Calculated properties

m-HfO₂, Hf-site Ba paired with Hf-site Sr, charge -2, on the O site with 3 Hf at 2.04 to 2.14 Å | r2SCAN (remark: such values missed their lab check, which had only other elements) | Hf 4f EB(defective) − EB(pristine) in the initial-state picture for an atom 2.7 Å from the defect centre: -0.18 eV